Calculated properties

Task: estimate the RPBE result for a CuPd2H2(103) slab (space group I4/mmm).
Answer: adsorption energy of H by RPBE -0.18 eV

Q: What does RPBE give for a TiGe(210) slab (space group Pnma)?
A: The adsorption energy of H by RPBE is 0.00 eV, the adsorption energy of OH by RPBE is -0.73 eV and the adsorption energy of H less that of OH by RPBE is 0.74 eV.

Task: estimate the RPBE result for the (001) surface of BaCa2Al2Si2 (space group Immm).
Answer: adsorption energy of H by RPBE 0.10 eV

Q: What does RPBE give for ZnIr3Sc4 (space group I4/mmm)?
A: The adsorption energy of H by RPBE is -0.79 eV, the adsorption energy of S by RPBE is -2.17 eV and the adsorption energy of H less that of S by RPBE is 1.39 eV.

Task: estimate the RPBE result for the (100) surface of NdSb (space group Fm-3m).
Answer: adsorption energy of H by RPBE 0.79 eV

Task: estimate the RPBE result for a Ni3Se8(10-11) slab (space group R-3).
Answer: adsorption energy of H by RPBE 0.05 eV, adsorption energy of O by RPBE 1.84 eV and adsorption energy of H less that of O by RPBE -1.79 eV

Q: What does RPBE give for a MnZrGe(210) slab (space group Pnma)?
A: The adsorption energy of H by RPBE is -0.83 eV, the adsorption energy of N by RPBE is -1.35 eV and the adsorption energy of H less that of N by RPBE is 0.52 eV.

Q: What does RPBE give for the (10-11) surface of Ca2Pd5Au12 (space group R-3m)?
A: The adsorption energy of H by RPBE is -0.15 eV.

Task: estimate the RPBE result for an AuMgSb(110) slab (space group F-43m) (slab: large).
Answer: adsorption energy of H by RPBE 0.149 eV

Q: What does RPBE give for a Sn2Hf(11-21) slab (space group P6222) (slab: large)?
A: The adsorption energy of H by RPBE is -0.37 eV.

Task: estimate the RPBE result for a Ti2CS MAX phase(0001) slab.
Answer: adsorption energy of H by RPBE -0.77 eV, adsorption energy of OH by RPBE -1.89 eV and adsorption energy of H less that of OH by RPBE 1.12 eV

Task: estimate the RPBE result for a NiGdO2(001) slab (space group P21/m).
Answer: adsorption energy of H by RPBE -0.19 eV, adsorption energy of O by RPBE 0.39 eV and adsorption energy of H less that of O by RPBE -0.58 eV

Task: estimate the RPBE result for the (001) surface of LiMn2N3 (space group Cmc21).
Answer: adsorption energy of H by RPBE -0.40 eV

Q: What does RPBE give for a TaZrB4(10-12) slab (space group P6/mmm)?
A: The adsorption energy of H by RPBE is -0.68 eV.

Q: What does RPBE give for Sc6SiS5 (space group C2/m)?
A: The adsorption energy of H by RPBE is 0.25 eV, the adsorption energy of O by RPBE is -0.98 eV and the adsorption energy of H less that of O by RPBE is 1.23 eV.

Q: What does RPBE give for a NiY3(010) slab (space group Pnma)?
A: The adsorption energy of H by RPBE is -1.00 eV, the adsorption energy of OH by RPBE is -2.42 eV and the adsorption energy of H less that of OH by RPBE is 1.42 eV.

Q: What does RPBE give for Y2Ga7 (space group P-3m1)?
A: The adsorption energy of H by RPBE is -0.03 eV, the adsorption energy of S by RPBE is -1.22 eV and the adsorption energy of H less that of S by RPBE is 1.19 eV.

Task: estimate the RPBE result for a Nb2BS(0001) slab (space group P63/mmc).
Answer: adsorption energy of H by RPBE -0.75 eV

Q: What does RPBE give for the (001) surface of Pd7Se4 (space group P21212)?
A: The adsorption energy of H by RPBE is -0.04 eV.

Q: What does RPBE give for a CuHfSiAs(001) slab (space group P4/nmm)?
A: The adsorption energy of H by RPBE is -0.37 eV, the adsorption energy of CH3 by RPBE is 0.45 eV and the adsorption energy of H less that of CH3 by RPBE is -0.82 eV.

Q: What does RPBE give for the (101) surface of Hf3TaN2 (space group Cmcm)?
A: The adsorption energy of H by RPBE is -1.034 eV.

Q: What does RPBE give for a Zn3CuNi4(101) slab (space group I4/mmm) (slab: large)?
A: The adsorption energy of H by RPBE is -0.579 eV, the adsorption energy of CO by RPBE is -1.60 eV and the adsorption energy of H less that of CO by RPBE is 1.03 eV.

Q: What does RPBE give for a Hg5PdPr(001) slab (space group P4/mmm) (remark: relaxed again to a volume 8% larger than its try's)?
A: The adsorption energy of H by RPBE is 0.38 eV.

Q: What does RPBE give for a Pd7Te3(11-2) slab (space group C2/m)?
A: The adsorption energy of H by RPBE is -0.14 eV, the adsorption energy of CO by RPBE is -1.157 eV and the adsorption energy of H less that of CO by RPBE is 1.02 eV.

Task: estimate the RPBE result for the (116) surface of WRu2 (space group I41/amd).
Answer: adsorption energy of H by RPBE -0.56 eV, adsorption energy of CO by RPBE -1.63 eV and adsorption energy of H less that of CO by RPBE 1.06 eV

Task: estimate the RPBE result for a HgAu2Pd8(112) slab (space group C2/m).
Answer: adsorption energy of H by RPBE -0.53 eV, adsorption energy of S by RPBE -1.35 eV and adsorption energy of H less that of S by RPBE 0.82 eV

Task: estimate the RPBE result for a Fe5Si2B(001) slab (space group I4/mcm).
Answer: adsorption energy of H by RPBE -0.28 eV, adsorption energy of S by RPBE -1.98 eV and adsorption energy of H less that of S by RPBE 1.69 eV

Q: What does RPBE give for Ti3O (space group P-31c)?
A: The adsorption energy of H by RPBE is -0.89 eV.

Task: estimate the RPBE result for a CoFe3(100) slab (space group P4/mmm).
Answer: adsorption energy of H by RPBE -0.53 eV, adsorption energy of S by RPBE -2.18 eV and adsorption energy of H less that of S by RPBE 1.65 eV

Task: estimate the RPBE result for a Ni7Gd3B2(0001) slab (space group P63/mmc).
Answer: adsorption energy of H by RPBE -0.788 eV, adsorption energy of CO by RPBE -2.14 eV and adsorption energy of H less that of CO by RPBE 1.35 eV

Q: What does RPBE give for the (12-31) surface of Sc2Ni12P7 (space group P-6)?
A: The adsorption energy of H by RPBE is -0.59 eV, the adsorption energy of S by RPBE is -1.61 eV and the adsorption energy of H less that of S by RPBE is 1.01 eV.

Task: estimate the RPBE result for ordered Zr0.5Ti0.5W2 (space group F-43m).
Answer: adsorption energy of H by RPBE -0.74 eV, adsorption energy of OH by RPBE -1.895 eV and adsorption energy of H less that of OH by RPBE 1.16 eV